Calculations on BaBi2O6 in P-31m with the study of doping limits (r²SCAN+rVV10, against HSE06's band edges) yield a p-type dopability limit above the valence band edge of 1.25 eV and an n-type Fermi-level limit below E_C of -1.03 eV.